First-principles data

L12 TaIr3 [Pm-3m], at 8 GPa | HSE06 | calculated band gap: 0.0 eV
orthorhombic InBaSi2Ge [Imm2, No. 44] | r2SCAN+D3(BJ) | calculated band gap: 0.0 eV
monoclinic Sn4Pb2TeSe5 [C2, No. 5] | HSE06 (remark: doubtful: the cells may differ in a second way, such as a distortion that only some of them made, so their differences needn't come from the stated change) | calculated band gap: 0.2 eV
monoclinic ScSeF [C2/m, No. 12], +0.75% biaxial strain in the (001) plane | HSE06+D3 | calculated band gap: 2.7 eV
Al3N2P [P3m1], +1.5% shear strain between [0001] and [11-20] | HISS (remark: doubtful) | calculated band gap: 0.4 eV
monoclinic ScCsSe2 [C2/c, No. 15] | PBEsol | calculated band gap: 1.9 eV
monoclinic TaTl2KO4 [Cm, No. 8], -1.5% biaxial strain in the (001) plane | HSE06 | calculated band gap: 3.8 eV
rhombohedral Al2ZnSiO6 [R3, No. 146] | QSGW | calculated band gap: 8.7 eV
orthorhombic Ga5InBa4Si2 [Imm2, No. 44] | r2SCAN+D3(BJ)-ATM | calculated band gap: 0.0 eV
trigonal Zn2MgS3 [P3m1, No. 156], on the lattice of MgZn2Se3 | M06-HF | calculated band gap: 7.7 eV
monoclinic Sn2NaCsO3 [C2, No. 5] | rev-vdW-DF2 | calculated band gap: 1.7 eV
hexagonal CoRhTa [P6_3/mmc, No. 194], +3% biaxial strain in the (0001) plane | HSE06 | calculated band gap: 0.0 eV
monoclinic AlYTe3 [P2_1/m, No. 11] | SCAN0 | calculated band gap: 2.4 eV
AgMg2GaSe4 [I-42m] | PBEsol | calculated band gap: 1.3 eV
AlGaN2 [R3m] | rMGGAC | calculated band gap: 3.4 eV
tetragonal InMgCa [P4/nmm, No. 129] | r²SCAN | calculated band gap: 0.0 eV
tetragonal AgCaSrBa2 [P4/mmm, No. 123] | HISS+SOC | calculated band gap: 0.0 eV
double perovskite La2MgGeO6, +1% uniaxial strain along [11-20] | HSE12+SOC (remark: doubtful: the cells may differ in a second way, such as a distortion that only some of them made, so their differences needn't come from the stated change) | calculated band gap: 5.9 eV
rhombohedral Mg4SeTe3 [R3m, No. 160] | HSE06 | calculated band gap: 2.8 eV
orthorhombic Cu2AgPS4 [Pmn2_1, No. 31], +2.4% uniaxial strain along [010] | GW (G₀W₀@HSE06) | calculated band gap: 2.5 eV
rhombohedral Zn2IrSr [R3m, No. 160], -4.5% biaxial strain in the (0001) plane | SG4 | calculated band gap: 0.0 eV
tetragonal AlCuI4 [I-4, No. 82] | LDA | calculated band gap: 2.5 eV
RhAs [P63/mmc] | HISS | calculated band gap: 0.0 eV; vs measured: RhAs (B31, Pnma): band gap 0 eV (a metal, no gap)
rhombohedral ZnPb6STe6 [R3m, No. 160] | PBEsol (remark: doubtful: the gap is so narrow that the bands may be crossed or inverted) | calculated band gap: 0.1 eV